First-principles data

Q: What does LDA give for WTi2VSe8 (Cmm2)?
A: The formation energy is -0.71 eV atom⁻¹.

Q: What does PBE+D3(BJ) give for AlSn (P-6m2, no. 187)?
A: The formation energy is 0.20 eV atom⁻¹.

Q: What does LDA give for Cd2ZnSe2Te (Immm) (remark: doubtful: it includes the strain energy of another functional's geometry)?
A: The formation energy is -0.33 eV atom⁻¹.

Task: estimate the PBEsol+D3(BJ) result for BaSi6N8 (Imm2, no. 44).
Answer: formation energy -1.50 eV atom⁻¹

Q: What does WC give for SrCaZr2O6 (I-42m, no. 121)?
A: The formation energy is -3.49 eV atom⁻¹.

Experiment gives PbF2 (Pnma) a formation enthalpy of -2.294 eV/atom (orthorhombic).
Q: What does PBE give for cotunnite-type plumbous fluoride (remark: doubtful: it includes the strain energy of another functional's geometry)?
A: The formation energy is -2.38 eV atom⁻¹.

Q: What does RPBE give for Ca2ScTaO6 (I4/m) (remark: doubtful: it includes the strain energy of another functional's geometry)?
A: The formation energy is -3.19 eV atom⁻¹.

Q: What does PBE give for MgCoO2 (R3m, no. 160) (remark: not the ground state)?
A: The formation energy is -1.64 eV atom⁻¹.

Q: What does PET-OMAD-S (machine-learned potential) give for Ge9C (Cm, no. 8)?
A: The formation energy is 0.20 eV atom⁻¹.

Q: What does PBE give for GeSb2Se2Te2 (I-4m2, no. 119)?
A: The formation energy is -0.06 eV atom⁻¹.

Q: What does PBE give for RuNiSi2 (Pmc21, no. 26)?
A: The formation energy is -0.56 eV atom⁻¹.

Q: What does BLYP give for Lu4PtCd (F-43m, no. 216) (remark: doubtful: it includes the strain energy of another functional's geometry)?
A: The formation energy is -0.63 eV atom⁻¹.